Computed values

[PBEsol (partly with r2SCAN force constants) + T-matrix and Boltzmann transport] alpha-gallia in R-3c, Sn substitutional on Ga (Sn_Ga), +1 charge state, 1 × 10²⁰ defects per cm³, excluding scattering by free carriers, isotropic average (remark: the same calculation in r2SCAN missed its lab check on dopants that give free carriers): LTC at room temperature with the defect modelled solely by its mass difference ΔM = 14.7 W/m-K